Simulation summary

Q: What does r²SCAN+U give for a (10-1) slab of strontium iron tantalum oxide (Sr₂FeTaO₆) (P2₁/c, no. 14) (outermost layer 2 O, subsurface O)?
A: The Δz of surface O (positive away from the slab center) is -0.33 Å.

Task: estimate the r²SCAN+rVV10 result for cobalt tantalum telluride (Co₂TaTe₆) (C2/m, no. 12).
Answer: bulk interlayer spacing 6.70 Å and closest atomic contact between neighboring layers 3.82 Å

Task: estimate the r²SCAN+rVV10 result for silver palladium bromide (AgPdBr₄) (C2/c, no. 15).
Answer: exfoliation energy (E_exf) 18.3 meV Å⁻², E_exfoliation 82 meV atom⁻¹, monolayer WF 6.13 eV, net magnetisation M of the isolated layer 0.03 μB per formula unit and layer thickness z_max − z_min from atomic coordinates 3.10 Å

Q: What does r2SCAN give for Ga on Si's site next to Sc on Si's site in 4H-SiC (P63mc)?
A: The (-/0) acceptor level above the valence band is 0.11 eV and the (2-/-) double acceptor level above the valence band is 0.93 eV.

Task: estimate the r²SCAN with HSE06 band edges result for a vacant calcium site in calcium palladium oxide (Ca₂PdO₄) (Pbam, no. 55).
Answer: FWHM at 300 K of the luminescence from electron capture by a centre of charge -1 0.44 eV

Q: What does r²SCAN with HSE06 band edges give for a vacant hafnium site in GeHf₃O₈ (I-42m, no. 121) (crystallographic site 2a located at 0, 0, 0) (remark: further charges may be stable)?
A: The FWHM at 300 K of the luminescence from electron capture by a centre of charge -3 is 0.75 eV.

Task: estimate the r²SCAN with HSE06 band edges result for silicon replacing antimony in double perovskite O₆SbSmSr₂ (remark: further charges may be stable).
Answer: zero-phonon line for electron capture in charge state 0 4.00 eV, relaxation energy for electron capture in charge state 0 1.26 eV, mean phonon energy ħω for electron capture at q = 0 61 meV, Huang–Rhys factor (lower bound) for electron capture in the 0 charge state 20.6, classical electron capture barrier ΔEb (initial charge 0) 1.49 eV and luminescence peak if a centre of charge 0 captures an electron radiatively 2.74 eV

Q: What does r²SCAN+rVV10 give for a (10-10) slab of barium molybdenum nitride (Ba₃MoN₃) (P6₃/m, no. 176) (outermost layer Ba, subsurface N)?
A: The tensile surface stress τ averaged over in-plane directions is 0.7 N/m.

Q: What does r²SCAN+rVV10 with HSE06 band edges give for tellurium on the mercury site in ordered Hg₀.₂₅Cd₀.₇₅Te (P-4m2, no. 115) (growth conditions giving the lowest defect formation energy) (remark: further charges may be stable)?
A: The E_form (EF at midgap) is 1.18 eV.

Q: What does r2SCAN give for the (100) surface of LaNiRhSbP (P4/nmm) (ending in LaNiRhSbP over LaNiRhSbP)?
A: The tensile surface stress τ averaged over in-plane directions is 2.2 N/m.

Task: estimate the r²SCAN with HSE06 band edges result for CuGaSeS (I212121).
Answer: p-type doping limit above the VBM -0.25 eV and n-type Fermi-level limit below the conduction band edge 0.58 eV

Task: estimate the r²SCAN with HSE06 band edges result for O vacancy in CsNO2 (P3121) (in equilibrium with the phases into which the crystal would decompose).
Answer: E_form (EF at midgap) 0.99 eV